DFT results

1. monoclinic Li₂SnGeS₄ (space group Cm), Ga_{Sn}, 1 in 4: r2SCAN+rVV10 (remark: doubtful) net spin moment of the cell 1 μB, largest spin moment on one atom 0.268 μB